First-principles data

r²SCAN+rVV10 with HSE06 band edges run on P63mc CdS(10-10) on Pmn21 Cu2HgSiSe4(010) finished: valence band offset E_v(CdS) − E_v(Cu2HgSiSe4) = -0.708 eV, conduction band offset E_c(CdS) − E_c(Cu2HgSiSe4) = 0.443 eV
r²SCAN+rVV10 with HSE06 band edges run on P42/mnm MgF2(110) on R-3c Ba3W2O9(11-23), fit 3 finished: valence band offset E_v(MgF2) − E_v(Ba3W2O9) = -2.66 eV, conduction band offset E_c(MgF2) − E_c(Ba3W2O9) = 2.05 eV
r²SCAN+rVV10 with HSE06 band edges run on orthorhombic Sr2Sn(001) covered by cubic AlP(100) finished: valence band offset E_v(AlP) − E_v(Sr2Sn) = -1.62 eV, conduction band offset E_c(AlP) − E_c(Sr2Sn) = 0.122 eV
r²SCAN+rVV10 with HSE06 band edges run on orthorhombic Bi2TeO6(010) covered by cubic MgSe(100) finished: valence band offset E_v(MgSe) − E_v(Bi2TeO6) = 1.50 eV, conduction band offset E_c(MgSe) − E_c(Bi2TeO6) = 1.07 eV
r²SCAN+rVV10 with HSE06 band edges run on cubic Li2AgSb(110) covered by cubic AlAs(110) finished: valence band offset E_v(AlAs) − E_v(Li2AgSb) = -1.55 eV, conduction band offset E_c(AlAs) − E_c(Li2AgSb) = -0.233 eV
r²SCAN+rVV10 with HSE06 band edges run on orthorhombic YCuS2(100) covered by GaSe(0001) (P-6m2) finished: valence band offset E_v(GaSe) − E_v(YCuS2) = 0.550 eV, conduction band offset E_c(GaSe) − E_c(YCuS2) = -0.321 eV
r²SCAN+rVV10 with HSE06 band edges run on rhombohedral GaGeTe(0001) covered by tetragonal ZrO2(100), lattice match 2 finished: valence band offset E_v(ZrO2) − E_v(GaGeTe) = -2.15 eV, conduction band offset E_c(ZrO2) − E_c(GaGeTe) = 2.74 eV
r²SCAN+rVV10 with HSE06 band edges run on tetragonal CuGaS2(103) covered by orthorhombic Sr2Ge(100) finished: valence band offset E_v(Sr2Ge) − E_v(CuGaS2) = 0.534 eV, conduction band offset E_c(Sr2Ge) − E_c(CuGaS2) = -0.866 eV
r²SCAN+rVV10 with HSE06 band edges run on orthorhombic ScAlN2(110) [wurtzite (10-10)] covered by cubic CaS(100) finished: valence band offset E_v(CaS) − E_v(ScAlN2) = -0.0712 eV, conduction band offset E_c(CaS) − E_c(ScAlN2) = -0.886 eV
r²SCAN+rVV10 with HSE06 band edges run on tetragonal CaHI(001) covered by tetragonal Sr2TiO4(001) finished: valence band offset E_v(Sr2TiO4) − E_v(CaHI) = 1.74 eV, conduction band offset E_c(Sr2TiO4) − E_c(CaHI) = 1.36 eV
r²SCAN+rVV10 with HSE06 band edges run on Pmn21 Cu2MgSiS4(110) on 4H SiC(10-10) finished: valence band offset E_v(Cu2MgSiS4) − E_v(SiC) = 0.504 eV, conduction band offset E_c(Cu2MgSiS4) − E_c(SiC) = 0.469 eV
r²SCAN+rVV10 with HSE06 band edges run on tetragonal CuAlTe2(110) covered by cubic PbSe(110) finished: valence band offset E_v(PbSe) − E_v(CuAlTe2) = 0.0108 eV, conduction band offset E_c(PbSe) − E_c(CuAlTe2) = -1.79 eV